Calculated properties

We ran r²SCAN+rVV10 on AgPd2Br6 in C2/c and found that its formation enthalpy is -0.34 eV per atom.
When Na$_{2}$NiCoF$_{8}$ in Cmmm, No. 65 is calculated with r²SCAN+U, the formation enthalpy is -2.37 eV per atom.
We ran r²SCAN on FePd12Pt3 in P4/mmm and found that its Fe local moment is 3.58 μB.
We ran r²SCAN on LaIrPN in P4/nmm and found that its principal EFG component V$_{zz}$ at the La site is -9.44 ×10²¹ V/m², its La-site field-gradient asymmetry parameter is 0.00, its La NQCC (absolute value) is 47.0 MHz, its highest NQR transition frequency for La is 10.1 MHz, its principal EFG component V$_{zz}$ at the P site is 0.40 ×10²¹ V/m² and its P-site field-gradient asymmetry parameter is 0.00.
We ran r²SCAN on Ca$_{2}$GaAl$_{7}$ in P4mm, No. 99 and found that its unscreened plasma energy of the conduction electrons is 4.34 eV, its minimum principal-axis bare plasma energy ħω_p,min is 2.75 eV, its lowest bulk plasmon energy is 13.52 eV, its fraction of incident sunlight absorbed by an opaque specimen is 39 %, its fraction of daylight transmitted by a 10-nm-thick film is 13 % and its energy width ΔE of the hyperbolic window is 0.09 eV.
When Ag$_{2}$ZrF$_{6}$ in P2$_{1}$/c, No. 14 is calculated with HSE06, the calculated E$_{g}$^dir is 4.53 eV and the calculated E$_{g}$ (with SOC) is 4.40 eV.
We ran r²SCAN on BaCaLa$_{2}$Ru in P4/mmm, No. 123 and found that its bulk elastic modulus is 33 GPa.
We ran r²SCAN on BaMgAu$_{4}$In$_{2}$ in R$\bar{3}$m, No. 166 and found that its volume-normalised absorption cross-section of a small spherical particle in water over 400–700 nm is 16 μm²/μm³ and its volume-normalised absorption cross-section of a small spherical particle in water over 700–1350 nm is 3.5 μm²/μm³.
When La$_{3}$Ru$_{2}$Ga$_{9}$ in Immm, No. 71 is calculated with r²SCAN, the per-atom electron population of the occupied La(5d) states is 2.3, the occupied La 5d band centre relative to E$_{F}$ is -2.58 eV, the per-atom electron population of the occupied La(4f) states is 0.2, the occupied La 4f band centre relative to E$_{F}$ is -1.68 eV, the per-atom electron population of the occupied Ru(4d) states is 7.4 and the occupied Ru 4d band centre relative to E$_{F}$ is -1.97 eV.
We ran HSE06 on KScVCl$_{6}$ in P$\bar{3}$1c, No. 163 and found that its max. abs. magnetic moment per V atom (within atomic spheres) is 2.50 μB.
When CsRbAuAs in P2$_{1}$/m, No. 11 is calculated with r²SCAN+rVV10, the electron effective mass is 0.39 m0.
We ran r²SCAN+U+rVV10 on CoTc2O8 in P-3m1 and found that its mean combined spin moment of each Co atom and the polarization it induces is 3 μB.